DFT results

alpha-cristobalite SiO<sub>2</sub> (101) surface carrying 4.9 × 10¹⁴ single silanols/cm², band of the O-H stretch of weakly hydrogen-bonded OH bonded to Hf and Si (one mode per cell) at the reacting site after the step Ga-O-H* + HfCl4 → Ga-O-HfCl3* + HCl (earlier: GaMe3 binds at O-H and loses Me as CH4, then H2O replaces the grafted group's Me with OH, releasing CH4 (twice)), 1.6 nm² cell; rev-vdW-DF2 (remark: such values missed their lab check in r2SCAN+rVV10; the product may have lower forms); harmonic normal-mode frequency 3390 cm^-1
bixbyite In2O3 (Ia-3), N on O's site next to Ti on In's site, charge +1, spin 1/2, on the In site with 6 O at a mean 2.19 Å, about C1 symmetry, nucleus: Ti with 5 O at 1.90 to 2.19 Å and 1 N at 2.02 Å, part of the defect, 2.02 Å from the atom with the most spin; r²SCAN on HSE06 geometries (remark: not checked against measurements; this charge is never the stable one); C<sub>Q</sub>(⁴⁷Ti) -23.2 MHz
the reaction N2H4* → 2 NH2* on Mo(110) precovered with 5.3 Cl per nm², 1.12 nm² cell; optB88-vdW//rev-vdW-DF2 (remark: the same calculation in rev-vdW-DF2 missed its lab check on clean surfaces' barriers; the layer rearranges into a higher form than its reference, and a lower one may exist; any barrier to entering the layer is left out); energy of the activated complex relative to the reactant in the gas phase -1.25 eV
aqueous conversion of [Ag(C3H2O4)2]³⁻ (linear, singlet, ligand bound by 2 carboxyl O) to [Ag(C3H2O4)2]³⁻ (T-shaped, singlet, ligand bound by 3 carboxyl O), ligand, in any protonation state: malonate; PBE0-D3(BJ)/SMD//B3LYP-D4 with no outer waters (remark: not checked against measurements); ΔG°(25 °C) 2.7 kJ mol⁻¹
monoclinic zirconium dioxide (P2<sub>1</sub>/c), H<sub>i</sub>–Sc<sub>Zr</sub> pair, charge -1, spin 1/2, about C1 symmetry, nucleus: Sc with 7 O at 2.09 to 2.23 Å and 1 H at 2.27 Å, part of the defect, 4.18 Å from the atom with the most spin; r²SCAN on HSE06 geometries (remark: transition-metal guests' couplings missed their lab check; this charge is never the stable one); Fermi contact hyperfine coupling of ⁴⁵Sc 1.29 MHz; axial ⁴⁵Sc HFC parameter b (A<sub>∥</sub> = A<sub>iso</sub> + 2b) 0.49 MHz
homogeneous gas reaction in which GeH<sub>4</sub> and SiH<sub>2</sub>I<sub>2</sub> swap ligands to yield GeH<sub>3</sub>I and SiH<sub>3</sub>I; ωB97M-V//ωB97X-D3(BJ); Eckart transmission coefficient for the highest-energy transition state at 100 °C 1; Eckart transmission coefficient for the highest-energy transition state at 200 °C 1; Eckart transmission coefficient for the highest-energy transition state at 300 °C 1; Eckart transmission coefficient for the highest-energy transition state at 400 °C 1
(111) surface of germanium with one F atop every top-layer Ge atom, etch step (*Ge)GeF3 + Br2(g) → *GeBr + GeBrF3(g) (Br2 breaking the last Ge-Ge back bond; once the site has reacted with 2 F2), 1.25 nm² cell; r²SCAN+rVV10 (remark: an adsorbed atom starts beneath the surface); equilibrium length of the newly formed Ge-Br bond in the optimized product structure 2.36 Å
1e⁻/1H⁺ reduction of [WO<sub>2</sub>F<sub>2</sub>(OH)<sub>2</sub>]²⁻ to [WOF<sub>2</sub>(OH)<sub>3</sub>]²⁻ in water; PBE0-D3(BJ)/SMD//B3LYP-D4 with no outer waters (remark: the same calculation in ωB97M-V/SMD missed its lab check; the method's mean absolute error on like measurements is 0.38 V); standard redox potential (vs. SHE) -0.61 V